First-principles data

Compound  System  Method  Remark  Electric quadrupole interaction constant C_Q(⁶⁷Zn) [MHz]  η (EFG)
non-crystalline Ga-Zn oxide of metal composition Ga:Zn = 1:1  Zn atom (bonded to 5 O; 3.80 Å from the defect) at an O vacancy holding one H (charge -1; as H on metal; the missing O was bonded to 2 Ga and 1 Zn; nearest metals Ga at 1.8 Å, Ga at 1.8 Å, Zn at 2.4 Å, Zn at 3.0 Å and Zn at 3.3 Å)  r2SCAN  such values missed their lab check; a learned potential made the glass; metals trap two of the electrons  -30.6  0.89